Simulation summary

When MnPtCo4 [Cmmm] is calculated with PBEsol (remark: without LO-TO splitting), the highest zone-center phonon frequency is 281 cm-1.
When Au₂RbPSe₄ [I222] is calculated with PBEsol (remark: without LO-TO splitting), the highest zone-center phonon frequency is 409 cm-1.
When ZrSi3C4 [Amm2] is calculated with GFN1-xTB (tight binding) (remark: without LO-TO splitting), the highest zone-center phonon frequency is 745 cm-1.
We ran SevenNet-l3i5 (machine-learned potential) on Al₅NiIrRu₃ [P4mm] (remark: without LO-TO splitting) and found that its highest zone-center phonon frequency is 365 cm-1.
When PdLa₂As₂ [P6₃/mmc] is calculated with PET-OMAD-S (machine-learned potential) (remark: without LO-TO splitting), the highest zone-center phonon frequency is 204 cm-1.
When Pb7SiC4 [P3m1] is calculated with PBEsol (remark: without LO-TO splitting), the highest zone-center phonon frequency is 1473 cm-1.
When YMg₄La₃ [P4/mmm] is calculated with WC (remark: without LO-TO splitting), the highest zone-center phonon frequency is 220 cm-1.
When ordered Zr₀.₅Ti₀.₅WC₂ [C2/m] is calculated with PET-OMAD-S (machine-learned potential) (remark: without LO-TO splitting), the highest zone-center phonon frequency is 741 cm-1.
We ran PET-MAD-S 1.6 (machine-learned potential) on AuTa₅ [C2/m] (remark: without LO-TO splitting) and found that its highest zone-center phonon frequency is 177 cm-1.
We ran PET-OMAD-S (machine-learned potential) on GaMo₃C₂ [P6₃/mmc] (remark: without LO-TO splitting) and found that its highest zone-center phonon frequency is 662 cm-1.
We ran PET-OMat-S (machine-learned potential) on ZnAuRhV [I4̄m2] (remark: without LO-TO splitting) and found that its highest zone-center phonon frequency is 208 cm-1.
We ran PET-OMat-S (machine-learned potential) on MgNi2Zn3Si2 [P3m1] (remark: without LO-TO splitting) and found that its highest zone-center phonon frequency is 350 cm-1.